Simulation summary

Within r2SCAN+SOC, the (100) surface of GaPtS in P21 (t_film = 11.0 Å) (remark: doubtful: it includes the strain energy of another functional's geometry) is found to have a surface energy per unit area of 0.6 J/m2.